Rh2NbGa (I4/mmm) | r2SCAN | states at the Fermi level 0.35 per eV per atom